PBE+D3(BJ) predicts that a sheet of HgPBr (Cm) (1 layer) has a mean NN distance of 2.373 Å, a separation of the outermost nuclei along the surface normal of 2.495 Å and a length of lattice vector a of 4.420 Å.

DFT (LDA) predicts that a 2D slab of CdI2-type HfSe2 (2 layers thick) has a cleavage energy of 0.2 J/m^2.

DFT-PBEsol predicts that WMo2Si6 (C222) has a length of lattice vector a of 4.579 Å, a b-axis length of 7.925 Å, a lattice parameter c of 6.581 Å, a crystal density of 7.568 g/cc, a mean NN distance of 2.553 Å and a minimum interatomic distance of 2.543 Å.

DFT-PBEsol gives a (10-10)-oriented surface of wurtzite ZnSe (P63mc) (d_slab = 3.4 Å) a CBM depth below vacuum of 3.4 eV. In the lab, ZnSe (F-43m) shows an electron affinity of 4.09 eV (approximate value).

DFT-PBEsol predicts that the neutral point defect V_N (site 2 of 8) in monoclinic GeSi5N8 (Pm) (28-atom supercell, referenced to the pure elements) has a defect formation energy of 5.2 eV.

DFT (LDA) gives a (110)-oriented surface of orthorhombic CoAl6 (Immm) (d_slab = 11.3 Å) (remark: doubtful: it includes the strain energy of another functional's geometry) a surface formation energy of 1.2 J/m^2.

r2SCAN+rVV10 gives the point defect Mn_V in A15 V3Si (Pm-3n) (1 out of 24) a density of states within about 0.4 eV of the Fermi energy of 1.113 states/eV per atom.

DFT-r2SCAN gives the point defect Br_Te (6-fold site) in a sheet of Sb2Te3 (16.7% Br-doped) a calculated maximum gap around the Fermi energy of 0.281 eV and a calculated energy of the lowest unoccupied state relative to the highest occupied state of 0.000 eV.

DFT-PBEsol gives the (001) surface of Ru2GeSi (P21) (14.3 Å film) a workfunction of 4.6 eV.

DFT-PBE predicts that CoNiSi2 (Pmc21) (remark: doubtful: it includes the strain energy of another functional's geometry) has an E_f of -0.5 eV/atom.

DFT-PBEsol predicts that the point defect Ga_Zn (site 2 of 2) in orthorhombic CdZn3S2Te2 (Cmm2) (-2% equibiaxial strain parallel to (010), a {100} plane of the underlying tetragonal lattice, Ga doping level 8.33%) has a calculated maximum gap around the Fermi energy of 0.395 eV and a calculated energy of the lowest unoccupied state relative to the highest occupied state of 0.000 eV.

DFT (LDA) gives the (001) surface of beta-FeP4 (C2/c) (13.7 Å film) (remark: doubtful) a workfunction of 5.4 eV.

DFT-PBE predicts that a (100)-oriented surface of monoclinic KLaPdO3 (C2/m) (d_slab = 19.6 Å) has a CBM depth below vacuum of 2.6 eV.

PET-OMat-S (machine-learned potential) gives the point defect Cd_Mn in rhombohedral MnS (R-3m) (1 out of 14) an energy of substitution of 0.8 eV.

DFT-PBE predicts that Ta8Co3Ni (P422) has a density of states within about 0.4 eV of the Fermi energy of 0.930 states/eV per atom and an alloy formation enthalpy from the I4/mcm parent compounds Ta2Co and Ta2Ni of -4.093 meV/atom.

DFT-PBE predicts that orthorhombic CoNiPtSi6 (Imm2) has a density of states within about 0.4 eV of the Fermi energy of 0.173 states/eV per atom.

HSE06@PBE predicts that a (100)-oriented surface of tetragonal LaSi2NbO8 (I-4m2) (d_slab = 10.3 Å) has an ionization energy of 8.1 eV.

r2SCAN+D3(BJ) predicts that a neutral B vacancy (site 3 of 4) in B12AsP (R3m) (56-atom cell, from the pure elements) (remark: doubtful: it includes the strain energy of another functional's geometry) has a defect formation energy of 5.2 eV.

DFT-PBEsol predicts that triclinic Si4GeC3 (P1) (remark: doubtful: the cell and its end members may not have kept one structure) has an alloy formation enthalpy from the Cmc21 parent compounds SiGe and SiC of -9.957 meV/atom.

DFT-PBEsol gives tetragonal IrFe2Ni (P4/mmm) an average volume per atom of 12 Å^3/atom.

DFT-PBEsol gives the (100) surface of Co2ZrSi2 (I4/mmm) (5.6 Å film) a mean NN distance of 2.322 Å, a separation of the film's two opposite outermost atomic planes of 3.989 Å and a minimum interatomic distance of 2.170 Å.

WC gives the neutral point defect V_Zn in hexagonal AuZn (P63/mmc) (Au-rich environment, 32 atoms per supercell) (remark: doubtful: it includes the strain energy of another functional's geometry) a defect formation energy of 1.0 eV.

PBE0@PBE predicts that the (010) surface of BaSeS (Cc) (7.4 Å film) has a calculated minimum direct band gap of 2.756 eV.

r2SCAN+rVV10 predicts that a (010)-oriented surface of orthorhombic VW2CN2 (Amm2) (d_slab = 8.5 Å) has a workfunction of 4.6 eV.